First-principles data

| compound | space group | method | result |
|---|---|---|---|
| OsRu2Zr3B3 | P2/m | DFT-r2SCAN | density 9.68 g/cm3; E_hull (compound itself excluded from the hull) 42 meV/atom; atomization energy per atom 7.01 eV atom⁻¹; total density of states (TDOS) at EF 0.22 per eV per atom |
| PbSiTeO6 | P312 | DFT-r2SCAN | density 6.47 g/cm3; E_hull (compound itself excluded from the hull) 35 meV/atom; atomization energy per atom 4.75 eV atom⁻¹ |
| CuN2O6 | P2_1/c | r2SCAN+U+rVV10 | density 2.88 g/cm3; E_hull (compound itself excluded from the hull) 30 meV/atom |
| Al2TeO6 | P321 | DFT-r2SCAN | density 5.33 g/cm3; E_hull (compound itself excluded from the hull) 66 meV/atom; atomization energy per atom 5.26 eV atom⁻¹ |
| Ti6InGa | Pmma | DFT-r2SCAN | density 5.68 g/cm3; atomization energy per atom 4.42 eV atom⁻¹; total density of states (TDOS) at EF 0.541 per eV per atom |
| CsBOTe | R-3c | r2SCAN+rVV10 | density 3.43 g/cm3; E_hull (compound itself excluded from the hull) 158 meV/atom; atomization energy per atom 4.58 eV atom⁻¹ |
| Pd2Al5 | I4/mmm | DFT-PBEsol | density 5.44 g/cm3; E_hull (compound itself excluded from the hull) 88 meV/atom; total density of states (TDOS) at EF 0.33 per eV per atom |
| TcTiGe | P-62m | DFT-r2SCAN | density 8.11 g/cm3; E_hull (compound itself excluded from the hull) -143 meV/atom; atomization energy per atom 5.62 eV atom⁻¹; total density of states (TDOS) at EF 0.28 per eV per atom |
| SnGeAs2 | C2/m | r2SCAN+rVV10 | density 5.53 g/cm3; E_hull (compound itself excluded from the hull) 32 meV/atom; atomization energy per atom 3.45 eV atom⁻¹ |
| AsP | Pnma | vdW-DF3-opt2 | density 4.01 g/cm3; E_hull (compound itself excluded from the hull) 72 meV/atom; total density of states (TDOS) at EF 0.16 per eV per atom |
| Hf2MnIr | Fm-3m | DFT-r2SCAN | density 15.23 g/cm3; E_hull (compound itself excluded from the hull) 28 meV/atom; atomization energy per atom 6.38 eV atom⁻¹; total density of states (TDOS) at EF 0.14 per eV per atom |
| Pt4Co5 | C2/m | DFT-r2SCAN | density 15.10 g/cm3; E_hull (compound itself excluded from the hull) 63 meV/atom; atomization energy per atom 5.22 eV atom⁻¹; total density of states (TDOS) at EF 0.74 per eV per atom |